[mBEEF] Fe2Co4AlGaC2 (space group I4/mmm) (remark: doubtful: it includes the strain energy of another functional's geometry): energy of mixing from FeCo2AlC and FeCo2GaC in the P4/mmm structure = 1.103 meV/atom